Computed values

| Formula | Space group | System | Theory | Remark | Result |
|---|---|---|---|---|---|
| FeLa2MgO6 | C2/m, monoclinic | - | GGA-PBEsol | - | DOS near EF (about ±0.2 eV) 0.535 states/eV per atom; spin polarization near the Fermi level -100 %; maximum site-projected spin moment 1.665 Bohr magnetons |
| Ba2SrCu3As3 | R32 | R32 order with 42% unlike pairs | TM | - | DOS near EF (about ±0.4 eV) 0.293 states/eV per atom |
| Nb3CrC3 | R3m | +1.5% biaxial strain in the (0001) plane | GGA-PBEsol | - | DOS near EF (about ±0.2 eV) 0.371 states/eV per atom; strain energy 8.939 meV/atom; avg. in-plane stress (+ = tension) 8.208 GPa |
| Pd3Rh5W | Imm2, orthorhombic | - | optB88-vdW | - | DOS near EF (about ±0.2 eV) 1.013 states/eV per atom |
| Fe3Hf4Rh | P4/mmm, tetragonal | - | vdW-DF-cx | doubtful | spin polarization near the Fermi level 49.38 % |
| CuO2Sn | C2/m, monoclinic | under biaxial strain of -1.5% in the (010) plane | HSE06+D3(BJ) | - | calculated band gap 1.93 eV |
| Cl6Li2Te | P-31m, trigonal | [1-100] axis strained uniaxially by +3% | HSE06+D3 | - | lattice parameter a 6.547 Å; c-axis length 6.026 Å; density ρ 2.680 g cm⁻³; average nearest-neighbor distance ⟨dNN⟩ 2.537 Å; shortest bond length from Li to its first coordination sphere 2.539 Å; d_max from Li to its first coordination shell 2.616 Å |
| In5Sb3S3 | Pmm2 | - | GGA-PBEsol | - | V/N 32.7 A^3/atom |
| BaC6Ta4 | P4/mmm, tetragonal | - | vdW-DF3-opt2 | - | DOS near EF (about ±0.4 eV) 0.546 states/eV per atom |
| In2AlGaS4 | P1 | - | HSE06 hybrid DFT | - | calculated min. direct gap 1.263 eV; 50th-percentile optical transition energy 4.104 eV |
| Zr6AgAu | Pm-3 | - | MS2 | - | DOS near EF (about ±0.2 eV) 1.147 states/eV per atom |
| Cu2Se2SnTe2Zn | C2, monoclinic | [001] axis strained uniaxially by +1.5% | r2SCAN meta-GGA | - | lattice parameter a 13.18 Å; b 5.880 Å; c-axis length 5.990 Å; density ρ 5.807 g cm⁻³; average nearest-neighbor distance ⟨dNN⟩ 2.492 Å; shortest bond length from Se to its first coordination sphere 2.421 Å |
| F6Na2Pt | P-3m1, trigonal | - | PET-MAD-S 1.6 (machine-learned potential) | without LO-TO splitting | maximum zone-center phonon frequency (no LO-TO splitting) 594 1/cm |
| InAl3P4 | Amm2 | +2% biaxial strain in the (100) plane | GGA-PBEsol | doubtful | low-frequency dielectric constant 11.5 |
| Pt2S2Se4Sn | P3m1, trigonal | [1-100] axis strained uniaxially by -2.4% | vdW-DF | - | calculated band gap 0.00 eV |
| LiAgGaBO4 | I-4 | - | r2SCAN meta-GGA | - | hole effective mass (harmonic mean over directions) 1.484 m_e |
| As4Cu2Mg2Sr3 | P-3m1, trigonal | - | GGA-PBEsol | - | enthalpy of formation -0.87 eV/atom |
| AgF2 | Immm | +3% biaxial strain in the (010) plane | r2SCAN+D3(BJ) | doubtful | b 4.246 Å; strain component in the direction normal to (010) -4.417 % |
| C8CrTa4WZr2 | P-1, triclinic | under biaxial strain of +3% in the (001) plane | vdW-DF-cx | - | magnetic moment per atom 0.12 μB/atom |
| CNSi2Ti4 | P-3m1, trigonal | - | GGA-PBEsol | - | frequency of the lowest Γ-point optical mode (negative values denote imaginary frequencies) 123.2 1/cm |
| Co2Cu4Pt | Imm2, orthorhombic | - | EAM (force field) | - | bulk modulus B0 143 GPa |
| Co2GaPtSc4 | R-3m, rhombohedral | - | GGA-PBEsol | - | magnetic moment per atom 0.16 μB/atom |
| ordered Cd0.25Hg0.25Zn0.5S | Pm, monoclinic | cell parameters taken from CdHgZn2Se4 | CAM-B3LYP | - | calculated band gap 4.19 eV |
| GaHfNiPd | F-43m, cubic | - | HSE06 hybrid DFT | - | enthalpy of formation -0.70 eV/atom |